With r²SCAN, we obtain for ordered Sr0.5Ca0.5F in R-3m, rhombohedral (remark: doubtful: the average over energy may be far from the value at the Fermi level itself, and can even change the other way) a density of states within about 0.4 eV of the Fermi energy of 0.290 states/eV per atom.
With HSEsol, we obtain for a platinum atom occupying a nickel lattice site in FeNiAs in P-62m, hexagonal (sublattice concentration 1/9) (remark: not the ground state) a density of states within about 0.4 eV of the Fermi energy of 0.257 states/eV per atom, a spin polarisation in the vicinity of the Fermi level of 23.34 %, a net magnetic moment of the simulation cell (spin only) of 26.96 μB and a largest local spin magnetic moment μ_spin of 3.131 μB.
With r²SCAN, we obtain for Mg4Rh2IrAu in C2/m, monoclinic a density of states within about 0.4 eV of the Fermi energy of 0.346 states/eV per atom.
Calculations on ordered Hf1.75Ti0.25Ir in Cm, monoclinic (two widely spaced dopants) with LDA yield a density of states within about 0.4 eV of the Fermi energy of 0.736 states/eV per atom.
With HSE, we obtain for La2PdCu3As4 in C222, orthorhombic a density of states within about 0.4 eV of the Fermi energy of 0.180 states/eV per atom.
With MVS, we obtain for W2B in I4/mcm, tetragonal a density of states within about 0.4 eV of the Fermi energy of 0.468 states/eV per atom.
With r2SCAN+rVV10, we obtain for LaFeSi2 in P21/m a density of states within about 0.4 eV of the Fermi energy of 0.527 states/eV per atom.
With r2SCAN+SOC, we obtain for La2Rh3ZnSi4 in P-4m2 a density of states within about 0.4 eV of the Fermi energy of 0.585 states/eV per atom.